At the r²SCAN level, a germanium dopant on a bismuth site in BaCuBi [P63/mmc] (1 in 8) shows an a of 4.658 angstrom, a lattice parameter c of 9.705 angstrom, an avg. dopant–NN distance (3 neighbors) of 2.448 angstrom and a change in average atomic volume of -1.488 %.
According to r²SCAN, a zirconium dopant on a gold site in L12 AuCu3 [Pm-3m] (1 in 8) has an a of 3.749 angstrom, an avg. dopant–NN distance (12 neighbors) of 2.677 angstrom and a change in average atomic volume of 1.027 %.
At the r²SCAN level, a sulfur dopant on a selenium site in La6As3TeSe2 [P-1] (1 in 6) shows an a of 4.379 angstrom, a b-axis lattice constant of 8.813 angstrom, a lattice parameter c of 9.834 angstrom, an avg. dopant–NN distance (6 neighbors) of 3.094 angstrom and a change in average atomic volume of -0.513 %.
At the GGA-PBEsol level, an iron dopant on a manganese site (12-fold site) in Mn2Ge [I4/mmm] (12.5% Fe) shows an a of 3.519 angstrom, a lattice parameter c of 12.36 angstrom, an avg. dopant–NN distance (12 neighbors) of 2.548 angstrom and a change in average atomic volume of 0.748 %.
At the GGA-PBEsol level, PtAl3 [Pnma] shows an a of 6.829 angstrom, a b-axis lattice constant of 7.635 angstrom, a lattice parameter c of 4.978 angstrom, a ρ of 7.064 g/cm³, a mean nearest-neighbour (NN) spacing of 2.527 angstrom and a minimum atomic pair distance r_min of 2.524 angstrom.
At the r²SCAN level, Cd5ZnSe2Te4 [P3m1] shows an a of 4.483 angstrom and a lattice parameter c of 22.01 angstrom.
At the HSE06+D3 level, WMoSTe2Se [Pm] shows an a of 5.751 angstrom, a b-axis lattice constant of 3.340 angstrom, a lattice parameter c of 7.174 angstrom, a ρ of 7.954 g/cm³, a mean nearest-neighbour (NN) spacing of 2.512 angstrom and an average distance between Se and its 3 nearest neighbours of 2.509 angstrom.
At the r²SCAN level, Mg4NbRh5 [P4/mmm] shows an a of 3.137 angstrom, a lattice parameter c of 15.38 angstrom, a ρ of 7.731 g/cm³, a mean nearest-neighbour (NN) spacing of 2.663 angstrom and a minimum atomic pair distance r_min of 2.641 angstrom.
According to r²SCAN, a copper dopant on a nickel site (site 3 of 3) in NbNi7 [P-6m2] (1 in 21) has an a of 5.049 angstrom, a lattice parameter c of 4.094 angstrom, an avg. dopant–NN distance (12 neighbors) of 2.533 angstrom and a change in average atomic volume of 0.423 %.
At the r²SCAN level, In5AlAs4Sb2 [P3m1] shows an a of 4.359 angstrom and a lattice parameter c of 21.66 angstrom.
According to r²SCAN, CuAl4 [I4/mmm] has an a of 2.806 angstrom and a lattice parameter c of 18.77 angstrom.
At the r²SCAN level, a germanium dopant on a gallium site in InGaAsSb [Pmn21] (1 in 8) shows an a of 4.363 angstrom, a b-axis lattice constant of 8.705 angstrom, a lattice parameter c of 6.049 angstrom, an avg. dopant–NN distance (4 neighbors) of 2.608 angstrom and a change in average atomic volume of 0.731 %.
At the r²SCAN level, Sr2Mg3GaSn4 [P-4m2] shows an a of 4.851 angstrom and a lattice parameter c of 11.74 angstrom.
According to r²SCAN, Se substituting for S (site 4 of 7) in CdZn6S7 [R3m] (1 in 21) has an a of 3.860 angstrom, a lattice parameter c of 66.66 angstrom, an avg. dopant–NN distance (4 neighbors) of 2.436 angstrom and a change in average atomic volume of 0.731 %.
According to r²SCAN, CuHg2AlS4 [I-4] has an a of 5.648 angstrom and a lattice parameter c of 10.94 angstrom.
According to r²SCAN, HfNbCSn [P-3m1] has an a of 3.303 angstrom and a lattice parameter c of 14.05 angstrom.